First-principles data

CmAsO4 (I41/a) by r²SCAN -> formation energy -2.49 eV per atom
Ti4BiN (Cmcm) by r²SCAN -> formation energy -0.76 eV per atom